DFT results

1. the reaction Ti(NH3)I3* → TiI3* + NH3* on N/Ti-terminated TiN(100): r²SCAN+rVV10//rev-vdW-DF2 (remark: the same calculation in rev-vdW-DF2 missed its lab check; the saddle has no imaginary mode on a rigid slab) reaction barrier measured from the adsorbed reactant 0.46 eV
2. amorphous Al2O3 with 7.2 OH per 100 Å² of surface, reaction O-H* + MoO2Cl2 → O-MoO2Cl* + HCl at a full inhibitor layer of benzotriazole (bound by benzotriazole + OH* → C6H4N3* + H2O; 3.6 per nm²), 1.11 nm² cell, gas at 10 Pa: transition-state theory on ωB97M-V//r²SCAN+rVV10 (remark: not checked against measurements; one patch of a glass that a learned potential made; the slab has a lower form; with estimated vibrations) log10 of the net rate per site in s⁻¹ at 250 °C, for this reaction in the absence of competing ones -9.9, log10 of the net rate per site in s⁻¹ at 400 °C, for this reaction in the absence of competing ones -8.0, log10 of the net rate per site in s⁻¹ at 550 °C, for this reaction in the absence of competing ones -6.7
3. amorphous InGaO_x (In/Ga = 1/2), O atom (bonded to 3 Ga; 2.33 Å from the defect) at an O vacancy holding two H (charge +2; as one H on metal and a hydroxyl; the missing O was bonded to 4 Ga; nearest metals Ga at 1.8 Å, Ga at 2.0 Å, Ga at 2.2 Å, Ga at 2.2 Å and Ga at 3.3 Å): HSE06 on r²SCAN geometries (remark: such values missed their lab check; a learned potential made the glass) ¹⁷O quadrupolar coupling constant C_Q 6.95 MHz
4. SiO2 on Si(110), Si atom (bonded to 4 Si at 2.33 to 2.38 Å; 3.8 Å from the defect's centre; 8.5 Å into the Si from the interface) at a Si vacancy (charge -1; spin moment 1 μB; 6.7 Å into the Si from the interface) in a stack: DFT-HSE06 (remark: one small model of the interface) Si IAO charge (ground state) -0.02 e
5. amorphous GaZnO_x (Ga/Zn = 5/1), Ga atom (bonded to 4 O; 2.33 Å from the defect) at interstitial H (charge -1; as a hydroxyl; nearest metals Ga at 2.3 Å, Zn at 2.8 Å, Ga at 3.0 Å, Ga at 3.1 Å and Ga at 3.1 Å): DFT-r2SCAN (remark: not checked against measurements; a learned potential made the glass; metals trap two of the electrons, and in HSE06 such forms are almost never as stable as charge +1; without the cell's charged background, about 0.2 eV higher per unit of positive charge; with the core hole its sign may differ) initial-state Ga 1s binding energy relative to the average for gallium in the defect-free film 0.26 eV, initial-state Ga 1s core-level binding energy shift relative to the same atom in the defect-free structure -0.15 eV
6. aluminum nitride (AlN), Si_N center, charge +1, spin 1, about Cs symmetry, nucleus: Al with 4 N at 1.86 to 1.93 Å, 4.7 Å from the atom with the most spin, mean of 2 alike: PBEsol on HSE06 geometries (remark: the sign means little, as η is near 1) aluminum-27 nuclear quadrupole coupling eQV_zz/h -5.80 MHz
7. HF adsorbed on freestanding monolayer h-BN, coverage 0.74 per nm², intact: r²SCAN+rVV10 deformation energy of the surface 0.02 eV, adsorbate strain energy (distortion/interaction analysis) 0.02 eV, adsorbate-surface interaction energy E_int at the adsorbed geometry -0.26 eV, nonlocal dispersion component of E_ads -0.05 eV, zero-point energy change upon adsorption (ΔZPE) 0.06 eV, harmonic wavenumber of the highest-frequency adsorbate mode 3727 1/cm
8. amorphous multicomponent oxide with In, Ga and Zn cations in a mole ratio of 1:2:1, hydroxyl's O at interstitial H (charge +1): HSE06 on r²SCAN geometries (remark: such values missed their lab check; a learned potential made the glass; some sites include a lasting rearrangement of the glass) mean absolute nuclear quadrupole coupling constant C_Q of oxygen-17 across 15 sites 6.11 MHz, minimum absolute nuclear quadrupole coupling constant C_Q of oxygen-17 among 15 sites 4.94 MHz, ¹⁷O C_Q magnitude (max of 15 sites) 7.60 MHz, ¹⁷O NQCC (C_Q) magnitude scatter (1σ, N = 15 sites) 0.76 MHz
9. rhombohedral InGaZnO4 (R3m) with H substituting for 6.25% of the O (3.1×10²¹ dopants per cm³), crystal with Ga and Zn in separate layers, periodic array of neutral dopants, site beside 1 Ga and 3 Zn, at the undoped r2SCAN lattice, no spin-orbit coupling: LAK on r²SCAN geometries (remark: not checked against measurements) change in VBM energy due to doping, with the host atom cores as reference -0.306 eV, spectral weight retained by the valence band edge 58 %, projection of the VBM state onto H 0.0 %, energy shift of the bottom of the conduction band on doping, with the cores of the host atoms lined up 0.344 eV, Bloch character retained by the conduction band edge 86 %, H character at the bottom of the conduction band 4.0 %
10. m-hafnia, H_i-v_O, charge -1, at a 4-fold site of O, C1 symmetry, local vibrational mode: the highest of 3: RPBE at r²SCAN's lattice harmonic frequency 1469 1/cm
11. reaction of the silicon oxynitride model cluster Si(NHSiH3)2(OH)-OSiH3 with H3PO4 in water to break the Si–O bond, 3 further explicit waters, etchant at 1 mol/L, an alternative to the lowest path found, associative path: PBE0-D3(BJ)/SMD//B3LYP-D4 (remark: this method missed its lab check) activation free energy at 25 °C (largest rise from the reactants or any earlier minimum) 64.5 kJ mol⁻¹
12. one Ti atom replacing one Al atom 1.1 Å under the Al-terminated (110) face of Al3Ti: RPBE on rescaled rev-vdW-DF2 geometries (remark: the same calculation in rev-vdW-DF2 missed its lab check on pure metals) ΔE_sub (Ti from Ti(s), Al to Al(s)) 0.30 eV, solute segregation energy (zero at the corresponding site 4.0 Å deep, negative where this site is more stable) 0.00 eV
13. wurtzite-type AlN with zinc substituted on 8.33% and titanium on 8.33% of the cation sites, stress-free, one quasi-random Al40Zn4Ti4N48 cell: DFT-PBEsol (remark: not checked against measurements) a-axis lattice parameter 3.145 angstrom, unit-cell parameter c 4.993 angstrom
14. hydrogen-terminated Ge(110) surface, reaction SiH2(g) + H* → SiH3* (insertion in a surface bond) at a surface Ge atom, 1.36 nm² cell: r²SCAN+rVV10 (remark: not checked against measurements; a structure isn't fully relaxed) energy change on going from the separated reactants to the product -3.04 eV
15. isolated neutral Ge–As diatomic system, lowest electronic state found, classical scattering by the repulsive part of the potential, by centre-of-mass energy: scalar-relativistic CCSD(T) (remark: not checked against measurements) momentum-transfer cross section at 100 eV 3.79 Å², momentum-transfer cross section at 300 eV 2.38 Å²
16. gas-phase silylation Ru(C2H5)Cp(CO)2 + SiH4 → Ru(C2H5)(SiH3)(CO)2 + CpH: r²SCAN-D4//ωB97X-D3(BJ) (ωB97X-V for some structures) (remark: not checked against measurements) ΔH of reaction at 298 K 129.4 kJ mol⁻¹
17. elementary step CH3NH2* + * → CH3NH* + H* on Mo3Si(110) with Si termination: rev-vdW-DF2 N-H separation at the saddle point for the dissociating bond 1.55 angstrom, transition-state imaginary-mode wavenumber with immobile slab atoms, sign dropped 1279 1/cm, net QTAIM charge on the adsorbate in the transition state -0.58 e, zero-point energy contribution to the forward activation barrier -0.27 eV
18. Zn/Ti co-doped rocksalt GaN with 4.17% Zn and 4.17% Ti on the cation sites, stress-free, one quasi-random Ga44Zn2Ti2N48 cell: r²SCAN+rVV10 N effective coordination number 6.0, average length of bonds to N 2.107 angstrom
19. rock salt GaN with Ti on 18.8% of the cation sites and compensating vacancies on 6.25% of the cation sites, stress-free, one quasi-random Ga36Ti9N48 cell: DFT-PBEsol (remark: the same calculation in r2SCAN+rVV10 missed its lab check) energy referenced to the wurtzite polymorph 454.1 meV per formula unit
20. gaseous WF6(NMe3), name: hexafluoro(trimethylamine)tungsten: ωB97M-V//ωB97X-D3(BJ) N(2p) character of the hole left by vertical ionisation 51 %, H(1s) character of the hole left by vertical ionisation 18 %, F(2p) character of the hole left by vertical ionisation 10 %, C(2p) character of the hole left by vertical ionisation 10 %, W(5d) character of the hole left by vertical ionisation 6 %, r.m.s. radius of the orbital that loses an electron on vertical ionisation 1.8 angstrom
21. gaseous Ag(C2H4)⁻, singlet, in loosely held pieces, anion of: (ethylene)silver: ωB97X-D3(BJ) ZPVE 1.394 eV, lowest harmonic vibrational frequency 39 1/cm, maximum harmonic wavenumber ν̃_max 3233 1/cm
22. YAuIn (P-62m), r2SCAN structure: DFT-r2SCAN ballistic conductance per unit area across the (0001) plane 0.504 ×10¹⁵ S/m², ballistic conductance per unit area across the (10-10) plane 0.150 ×10¹⁵ S/m², ballistic conductance per unit area across the (11-20) plane 0.146 ×10¹⁵ S/m², ballistic conductance per unit area across the (10-11) plane 0.454 ×10¹⁵ S/m²
23. step Al(Me-amd)Cl2_ads → Al(Me-amd)Cl_ads + Cl_ads over Al/Rh-terminated RhAl(110), Me-amd: N,N'-dimethylacetamidinate: harmonic transition-state theory on optB88-vdW//rev-vdW-DF2 (remark: the same calculation in rev-vdW-DF2 missed its lab check on barriers) base-10 logarithm of the forward reaction rate constant in s⁻¹ at 200 °C 12.2, base-10 logarithm of the forward reaction rate constant in s⁻¹ at 300 °C 12.4, base-10 logarithm of the forward reaction rate constant in s⁻¹ at 400 °C 12.5, log10 of the reverse rate coefficient in s⁻¹ per surface site at 300 °C, for unit coverages of the reacting species 9.8, log10 of the fraction of gas-phase collisions with the surface that lead to reaction at 300 °C 0.0
24. monoclinic ZrO2 (P21/c), Ir on Zr's site, charge -1, atom: O with 3 Zr at 2.07 to 2.13 Å, 2.9 Å from the defect: HSE06 ΔSCF on r²SCAN geometries (remark: such values missed their lab check) O 1s BE shift referenced to the same crystallographic site in the pristine host -0.91 eV, O 1s binding energy minus its site-averaged value in the defect-free lattice -0.66 eV